Within optB88-vdW//r2SCAN+rVV10, the reaction EtSH → SEt* + H* (by S-H scission, opening one of the surface's Si-O bonds; EtSH = ethanethiol) on methylated amorphous SiO₂ with 2.8 Si-CH₃/nm² and 1.4 OH/nm² (model of SiOCH) (1.45 nm² cell) (remark: not checked against measurements; one patch of a glass that a learned potential made; the slab may have a lower form) is found to have a reaction energy (from the separated reactants to the adsorbed products) of -0.33 eV. gaseous SnCpCl3 (name: trichloro(cyclopentadienyl)tin) was studied in ωB97M-V//ωB97X-D3(BJ), where its change in the cation's energy on relaxing from the neutral's geometry equals -0.42 eV and its change in the anion's energy on relaxing from the neutral's geometry equals -1.28 eV. Within r²SCAN, Ag at the Σ5 (210)[001] symmetric tilt grain boundary in bcc Mo (most stable site, one solute atom per 0.89 nm²) is found to have a shortest Ag-Mo distance from the solute of 2.87 Å, a Bader charge of the Ag solute of -0.51 e and a Voronoi volume of the Ag solute of 18.9 Å³. the formation of [VF₄(H₂O)₂]⁻ from [VF₃(H₂O)₃] and F⁻ in water with release of H₂O was studied in PBE0-D3(BJ)/SMD//B3LYP-D4 with no outer waters (remark: the same calculation in ωB97M-V/SMD missed its lab check; the method's mean absolute error on like measurements is 8.8 log units), where its log10 of the binding constant at 25 °C equals 13.3. Within ωB97M-V/SMD//B3LYP-D4, Ge–Si hydrolysis (cluster: GeH₃-SiH₃, model for: SiGe, reagent and solvent: water) (3 further explicit waters, in pure water, an alternative to the lowest path found, direct path with no adduct) (remark: this method missed its lab check; ωB97M-V's barriers for Ge and SiGe are far above those from measured etch rates) is found to have a Gibbs energy barrier at 25 °C (largest rise from the reactants or any minimum reached first) of 196.6 kJ/mol. The reaction EtSH → SEt* + H* (dissociative adsorption) on clean Cu(111) (0.88 nm² cell) was studied in r2SCAN+rVV10 (remark: not checked against measurements), where its adsorption energy before reaction (negative if bound) equals -0.92 eV, its reaction energy (from the separated reactants to the product) equals -1.58 eV and its reaction energy (from the separated reactants to the product, at the best site found) equals -1.72 eV. a pair of neutral Cs and Pb atoms in vacuum (lowest electronic state found, spin-unrestricted) was studied in scalar-relativistic LDA (remark: unlike r2SCAN's), where its net number of unpaired spins (0.9 Å apart) equals 3 and its net number of unpaired spins (2.6 Å apart) equals 1. Molybdenum incorporated on the hafnium sublattice (Mo_Hf) in monoclinic hafnia (net spin 0 μB at charge +2 and 1 μB at charge +1) was studied in r²SCAN (remark: such values missed their lab check), where its emission width at 0 K (electron capture at charge +2) equals 0.53 eV. Within HSE06+D3(BJ)//r2SCAN+rVV10, adsorbed Ir cluster of size n = 6 on an isolated MoS₂ monolayer with a 1/16 fraction of S vacancies in its top S plane (lowest form found, unreacted with the surface) (remark: the same calculation in r2SCAN+rVV10 missed its lab check; each separated part has a vacancy of its own) is found to have a binding energy per atom against isolated adatoms (positive if bound) of -0.54 eV and an energy to split into adsorbed clusters of 4 and 2 atoms of -0.77 eV. Within detailed balance with unit sticking on optB88-vdW//rev-vdW-DF2, C₂H₂ adsorbed at the Si-terminated (011) face of MnP-structured RhSi, with axes b < a < c (remark: the same calculation in rev-vdW-DF2 missed its lab check on binding energies) is found to have a log10 of the desorption rate constant in s⁻¹ (200 °C) of -4.7, a log10 of the desorption rate constant in s⁻¹ (300 °C) of -0.9 and a log10 of the desorption rate constant in s⁻¹ (400 °C) of 1.8. Indium incorporated on the gallium sublattice (In_Ga) in β-gallium(III) oxide (charge 0, on the Ga site with 6 O at 1.94 to 2.07 Å, atom: Ga with 6 O at 1.95 to 2.07 Å, 4.6 Å from the defect) was studied in HSE06 ΔSCF on r2SCAN geometries (remark: such values missed their lab check, which had only other elements), where its core-level Ga 2p binding-energy shift (relative to the same site in the perfect crystal) equals 0.06 eV and its core-level Ga 2p binding-energy shift (relative to the mean over Ga's sites in the perfect crystal) equals 0.01 eV. Within DD-r2SCAN, ruthenium incorporated on the aluminum sublattice (Ru_Al) in sapphire (aluminum oxide) (net spin 0 μB at charge -1 and 1 μB at charge -2) (remark: one charge is never the lowest (negative U); the carrier changes its orbital on the way; from an extrapolated curve; such barriers missed their lab check, and real ones can be far lower) is found to have a classical capture barrier from the configuration-coordinate curves (electron capture at charge -1) of 0.03 eV. Within LAK on r2SCAN geometries, a Ga atom (neighbours O at 1.81, 1.85, 1.90 and 1.93 Å; nearest metal Zn at 3.09 Å; 4.44 Å from the defect) at an O vacancy (charge +1; the missing O was bonded to 2 Ga and 1 Zn; nearest metals Ga at 1.6 Å, Zn at 2.2 Å, Ga at 2.7 Å, Zn at 2.9 Å and Ga at 3.4 Å) in amorphous InGaZnO_x (In/Ga/Zn molar ratio 2/1/2) (remark: a learned potential made the glass; this form is never the stable one in HSE06) is found to have a net s spin on the atom (in its PAW sphere) of 0.004 electrons, a net p spin on the atom (in its PAW sphere) of 0.004 electrons and a net d spin on the atom (in its PAW sphere) of 0.002 electrons. Within r2SCAN+rVV10, the reaction O-H* + Ru(tmm)(CO)3 → O-Ru(CO)3(tmm·H)* (Ru(tmm)(CO)3 = tricarbonyl(trimethylenemethane)ruthenium) at a full inhibitor layer of acetylacetone (enol) (bound by Hacac + OH* → C5H7O2* + H2O; 2.8 per nm²) on wurtzite CoO(0001) with 5.7 bridging OH per nm² (a model of native cobalt oxide) (1.40 nm² cell) (remark: not checked against measurements; from a constrained structure, not a true saddle; other bonds change too) is found to have a transition-state energy (relative to the separated reactants) of 1.75 eV, an activation barrier (from the adsorbed state) of 2.35 eV and a shift of the transition-state energy by the inhibitor (inhibited less uninhibited surface, each at its best site) of 1.55 eV. the elementary step *SiH₂F → *SiHF + *H on tetragonal-phase MoSi₂(110) with mixed Mo/Si termination was studied in r2SCAN+rVV10//rev-vdW-DF2 (remark: the same calculation in rev-vdW-DF2 missed its lab check), where its activation barrier from the adsorbed reactant equals 0.33 eV. Within binary-encounter-Bethe (BEB) theory on Hartree-Fock orbitals with an ωB97M-V threshold, gaseous BF(NH2) (name: amidofluoroboron) (remark: not checked against measurements) is found to have an electron-impact ionization rate coefficient (Maxwellian electrons, kT = 2 eV) of 1.6e-16 m³/s, an electron-impact ionization rate coefficient (Maxwellian electrons, kT = 3 eV) of 1e-15 m³/s, an electron-impact ionization rate coefficient (Maxwellian electrons, kT = 5 eV) of 6e-15 m³/s and an electron-impact ionization rate coefficient (Maxwellian electrons, kT = 10 eV) of 3.1e-14 m³/s. Nitrogen vacancies in gallium nitride (charge +3, no free-carrier scattering, averaged over directions) was studied in HSE06 (partly with r2SCAN force constants) + T-matrix and Boltzmann transport (remark: the same calculation in r2SCAN missed its lab check on dopants that give free carriers; the defect's scattering is probably a little low; a lower structure may have been missed; this charge state may not be the stable one), where its lattice thermal conductivity at 300 K (1e17 defects/cm³) equals 238 W/(m K), its lattice thermal conductivity at 300 K (1e18 defects/cm³) equals 232 W/(m K), its lattice thermal conductivity at 300 K (1e19 defects/cm³) equals 193 W/(m K), its lattice thermal conductivity at 300 K (1e20 defects/cm³) equals 96.4 W/(m K) and its lattice thermal conductivity at 300 K (1e21 defects/cm³) equals 32.0 W/(m K). Within rev-vdW-DF2//r2SCAN+rVV10, an inhibitor layer of imidazole (bound by imidazole → C3H3N2* + ½ H2) on clean TiN (100) facet (1.78 nm² cell) (remark: r2SCAN+rVV10 missed its lab check on layers' densities and losses) is found to have a reaction energy per added molecule (from 3.9 to 4.5 per nm²) of 0.06 eV. Within DFT-LDA, wurtzite-type AlN ((0001) film at +3% biaxial strain) (remark: not checked against measurements) is found to have a lattice constant a of 3.181 Å and a lattice constant c of 4.844 Å. a pair of neutral Ge and Br atoms in vacuum (lowest electronic state found, relative to the separate atoms) was studied in scalar-relativistic PBE0 (remark: not checked against measurements), where its interaction energy (0.25 Å apart) equals 11319.2 eV, its interaction energy (0.3 Å apart) equals 7336.8 eV, its interaction energy (0.35 Å apart) equals 4881.1 eV, its interaction energy (0.4 Å apart) equals 3409.3 eV, its interaction energy (0.45 Å apart) equals 2439.2 eV and its interaction energy (0.5 Å apart) equals 1775.4 eV. ZrAu₃ in Pmmn (with the a axis shorter than b) was studied in RPBE (remark: not checked against measurements), where its ballistic conductance per area (across the (001) plane) equals 0.395 ×10¹⁵ S/m², its ballistic conductance per area (across the (100) plane) equals 0.466 ×10¹⁵ S/m², its ballistic conductance per area (across the (010) plane) equals 0.695 ×10¹⁵ S/m², its ballistic conductance per area (across the (110) plane) equals 0.538 ×10¹⁵ S/m², its ballistic conductance per area (across the (101) plane) equals 0.458 ×10¹⁵ S/m² and its ballistic conductance per area (across the (011) plane) equals 0.546 ×10¹⁵ S/m². An O atom (bonded to 2 In and 1 Zn; 3.84 Å from the defect) at an O vacancy holding two H (charge +2; as one H on metal and a hydroxyl; the missing O was bonded to 2 In, 1 Ga and 1 Zn; nearest metals Ga at 1.7 Å, Zn at 2.0 Å, In at 2.6 Å, In at 2.9 Å and Ga at 3.1 Å) in low-density a-InGaZnO₄ model with ρ = 5.53 g·cm⁻³ was studied in LAK on r2SCAN geometries (remark: such values missed their lab check; a learned potential made the glass), where its quadrupole coupling C_Q of ¹⁷O equals 3.28 MHz. Within PBEsol (partly with r2SCAN force constants) + T-matrix and Boltzmann transport, hafnium incorporated on the germanium sublattice (Hf_Ge) in zinc-blende Ge₀.₅Si₀.₅ in F4̄3m (ordered model, neutral, Hf relaxed off the site, 1e20 defects/cm³) (remark: the same calculation in r2SCAN missed its lab check; from a small supercell, whose images affect the defect strongly; the real, disordered material conducts heat much less well) is found to have a mean phonon-defect scattering rate (0.5 THz) of 0.094 ns⁻¹, a mean phonon-defect scattering rate (1 THz) of 2.1 ns⁻¹, a mean phonon-defect scattering rate (1.5 THz) of 48 ns⁻¹, a mean phonon-defect scattering rate (2 THz) of 200 ns⁻¹, a mean phonon-defect scattering rate (3 THz) of 97 ns⁻¹ and a mean phonon-defect scattering rate (4 THz) of 83 ns⁻¹. Within RPBE, a Si dangling bond (backed by three N) near the interface of Si3N4 on the polar faces of Al0.25Ga0.75N (5.1 Å into the amorphous Si3N4 from interface 2, the N face, (000-1), of Al0.25Ga0.75N against Si3N4, total charge 0, reaction: Si• + HF → Si-F + H) (remark: one path at one site in one model; a higher saddle may be missing; more than one step, with one saddle converged; not checked against measurements) is found to have a reverse barrier of 0.37 eV.